DFT results

the gas-phase dissociative ionization e⁻ + AlH2(hmds) → AlH(hmds) + H⁺ + 2 e⁻, hmds: bis(trimethylsilyl)amido by ωB97M-V//ωB97X-D3(BJ) (remark: not checked against measurements) → 0 K thermochemical limit for the reaction 17.12 eV
gas-phase dissociative ionization e⁻ + Ni(OH)(acac) → Ni(OH)⁺ + acac + 2 e⁻, acac: acetylacetonato by B2GP-PLYP-D3(BJ)//ωB97X-D3(BJ) (remark: not checked against measurements) → 0 K thermochemical limit for the reaction 12.76 eV
the gas-phase dissociative ionization e⁻ + SbF3 → SbF2⁺ + F + 2 e⁻ by B2GP-PLYP-D3(BJ)//ωB97X-D3(BJ) (remark: not checked against measurements) → 0 K thermochemical limit for the reaction 13.56 eV
the gas-phase dissociative electron attachment e⁻ + SiH3Br → SiH2Br + H⁻ by B2GP-PLYP-D3(BJ)//ωB97X-D3(BJ) (remark: not checked against measurements) → 0 K thermochemical limit for the reaction 3.26 eV
gas-phase dissociative electron attachment e⁻ + SnMe(CF3) → Sn(CF3)⁻ + CH3 by ωB97M-V//ωB97X-D3(BJ) (remark: not checked against measurements) → 0 K thermochemical limit for the reaction 0.80 eV
gas-phase dissociative electron attachment e⁻ + SnCl3(NHMe) → SnCl3 + NHMe⁻ by ωB97M-V//ωB97X-D3(BJ) (remark: not checked against measurements) → 0 K thermochemical limit for the reaction 2.34 eV
gas-phase ion-pair formation e⁻ + Ru(CO)4(PMe3) → Ru(CO)3(PMe3)⁻ + CO⁺ + e⁻ by r2SCAN-D4//ωB97X-D3(BJ) (remark: not checked against measurements) → 0 K thermochemical limit for the reaction 14.09 eV
the gas-phase ion-pair formation e⁻ + SnH2Ph → SnHPh⁺ + H⁻ + e⁻ by B2GP-PLYP-D3(BJ)//ωB97X-D3(BJ) (remark: not checked against measurements) → 0 K thermochemical limit for the reaction 9.10 eV
the gas-phase dissociative electron attachment e⁻ + TiCl4(NCMe) → TiCl3(NCMe)⁻ + Cl, NCMe: acetonitrile by PBE0-D3(BJ)//ωB97X-D3(BJ) (remark: not checked against measurements) → 0 K thermochemical limit for the reaction 1.53 eV
dissociative ionization of gaseous CoCl2(AsH3) by electron impact to give CoCl2 + AsH3⁺ + 2 e⁻ by ωB97M-V//ωB97X-D3(BJ) (remark: not checked against measurements) → 0 K thermochemical limit for the reaction 10.21 eV
gas-phase dissociative electron attachment e⁻ + Hf(NH2)(NMe2)3 → Hf(NH2)(NMe2)2⁻ + NMe2 by ωB97M-V//ωB97X-D3(BJ) (remark: not checked against measurements) → 0 K thermochemical limit for the reaction 3.94 eV
gas-phase dissociative ionization e⁻ + Mo(EtCp)(CO)(NO) → Mo(EtCp)(CO)⁺ + NO + 2 e⁻ by r2SCAN-D4//ωB97X-D3(BJ) (remark: not checked against measurements) → 0 K thermochemical limit for the reaction 9.99 eV
gas-phase dissociative ionization e⁻ + GaMe3(C2H4) → GaMe3 + C2H4⁺ + 2 e⁻ by ωB97M-V//ωB97X-D3(BJ) (remark: not checked against measurements) → 0 K thermochemical limit for the reaction 10.45 eV
the gas-phase dissociative electron attachment e⁻ + ZnH(OtBu) → ZnH⁻ + OtBu by ωB97M-V//ωB97X-D3(BJ) (remark: not checked against measurements) → 0 K thermochemical limit for the reaction 2.98 eV
loss of O⁻ from MnO3Cl on gas-phase electron attachment to leave neutral MnO2Cl by B2GP-PLYP-D3(BJ)//ωB97X-D3(BJ) (remark: not checked against measurements; the double hybrid and the other functionals disagree; a ground state's spin is unsure; spin-contaminated) → 0 K thermochemical limit for the reaction 5.17 eV
gas-phase dissociative ionization e⁻ + MoO2Et → MoO2 + C2H5⁺ + 2 e⁻ by CCSD(T)//ωB97X-D3(BJ) (remark: not checked against measurements; some of this molecule's thresholds have a large triples correction) → 0 K thermochemical limit for the reaction 11.25 eV
gas-phase dissociative electron attachment e⁻ + P(vinyl)3 → P(vinyl)2 + C2H3⁻ by B2GP-PLYP-D3(BJ)//ωB97X-D3(BJ) (remark: not checked against measurements) → 0 K thermochemical limit for the reaction 2.56 eV
the gas-phase dissociative ionization e⁻ + ZnF → Zn + F⁺ + 2 e⁻ by B2GP-PLYP-D3(BJ)//ωB97X-D3(BJ) (remark: not checked against measurements) → 0 K thermochemical limit for the reaction 20.29 eV
loss of Cl⁻ from CCl3Br on gas-phase electron attachment to leave neutral CCl2Br by ωB97M-V//ωB97X-D3(BJ) (remark: not checked against measurements) → 0 K thermochemical limit for the reaction -0.66 eV
gas-phase ion-pair dissociation e⁻ + S3 → S2⁺ + S⁻ + e⁻, parent molecule: trisulfur by B2GP-PLYP-D3(BJ)//ωB97X-D3(BJ) (remark: not checked against measurements) → 0 K thermochemical limit for the reaction 9.86 eV
the gas-phase dissociative ionization e⁻ + RhCp(CO)(PH3) → RhCp(CO)⁺ + PH3 + 2 e⁻ by B2GP-PLYP-D3(BJ)//ωB97X-D3(BJ) (remark: not checked against measurements) → 0 K thermochemical limit for the reaction 9.17 eV
loss of Cl⁻ from SnOCl2 on gas-phase electron attachment to leave neutral SnOCl by CCSD(T)//ωB97X-D3(BJ) (remark: not checked against measurements) → 0 K thermochemical limit for the reaction -0.58 eV
gas-phase dissociative ionization e⁻ + RuMeF → RuMe + F⁺ + 2 e⁻ by PBE0-D3(BJ)//ωB97X-D3(BJ) (remark: not checked against measurements) → 0 K thermochemical limit for the reaction 21.92 eV
gas-phase ion-pair formation e⁻ + SnMeF → SnF⁺ + CH3⁻ + e⁻ by PBE0-D3(BJ)//ωB97X-D3(BJ) (remark: not checked against measurements) → 0 K thermochemical limit for the reaction 9.72 eV
the gas-phase ion-pair formation e⁻ + WF4(OH) → WF3(OH)⁺ + F⁻ + e⁻ by ωB97M-V//ωB97X-D3(BJ) (remark: not checked against measurements) → 0 K thermochemical limit for the reaction 9.80 eV
gas-phase ion-pair formation e⁻ + ZrCl3(NEt2) → ZrCl3⁻ + NEt2⁺ (rearranged) + e⁻ by r2SCAN-D4//ωB97X-D3(BJ) (remark: not checked against measurements; a ground state's spin is unsure) → 0 K thermochemical limit for the reaction 7.67 eV
the gas-phase dissociative ionization e⁻ + La(SiH3)Cl2 → La(SiH3)Cl + Cl⁺ + 2 e⁻ by ωB97M-V//ωB97X-D3(BJ) (remark: not checked against measurements) → 0 K thermochemical limit for the reaction 18.37 eV
the gas-phase dissociative ionization e⁻ + c-C4F7 → C4F6 (SMILES FC1(F)[C]C(F)(F)C1(F)F) + F⁺ + 2 e⁻, parent molecule: heptafluorocyclobutyl radical by ωB97M-V//ωB97X-D3(BJ) (remark: not checked against measurements) → 0 K thermochemical limit for the reaction 22.75 eV
gas-phase electron-impact dissociative ionization VO(OH)2 + e⁻ → O⁺ + V(OH)2 + 2e⁻ by ωB97M-V//ωB97X-D3(BJ) (remark: not checked against measurements) → 0 K thermochemical limit for the reaction 19.54 eV
gas-phase dissociative electron attachment e⁻ + MoOCl(OtBu) → MoO(OtBu) + Cl⁻ by PBE0-D3(BJ)//ωB97X-D3(BJ) (remark: not checked against measurements) → 0 K thermochemical limit for the reaction 0.80 eV
gas-phase electron-impact dissociative ionization SiO2 + e⁻ → O⁺ + SiO + 2e⁻ by CCSD(T)//ωB97X-D3(BJ) (remark: not checked against measurements) → 0 K thermochemical limit for the reaction 17.85 eV
gas-phase dissociative ionization e⁻ + ZnCl(NMe2) → ZnCl + NMe2⁺ + 2 e⁻ by PBE0-D3(BJ)//ωB97X-D3(BJ) (remark: not checked against measurements; a ground state's spin is unsure; the ion is taken intact, though it has a lower isomer) → 0 K thermochemical limit for the reaction 11.36 eV